HSE predicts that Y on Hf's site next to Y on Hf's site in HfO2 (space group Pca21) (remark: shallow levels aren't counted) has a lowest stable q of -2 e. HSE predicts that a Si atom occupying a Zr lattice site in monoclinic zirconia (remark: some electrons of Si_Zr(-2) may be the host's own; shallow levels aren't counted) has a lowest stable q of -2 e. HSE predicts that a defect pair of a Ga atom occupying a Hf lattice site and a La atom occupying a Hf lattice site in HZO (space group Pc, No. 7) (an ordered alloy) (remark: shallow levels aren't counted) has a lowest stable q of -2 e. HSE gives La on Hf's site next to P on Si's site in HfSiO4 (space group I41/amd) (remark: La_Hf–P_Si(-4) has rearranged away from the named sites; some electrons of La_Hf–P_Si(-4) may be the host's own; La_Hf–P_Si(-4) may not be converged; shallow levels aren't counted) a lowest stable q of -4 e.